First-principles data

## Ca₆SiCO₂ (space group Fm-3m)
HSEsol results
remark: doubtful: it includes the strain energy of another functional's geometry
ΔH_mix relative to Ca₃SiO (Pm-3m) and Ca₃CO (Pm-3m): 17.89 meV per atom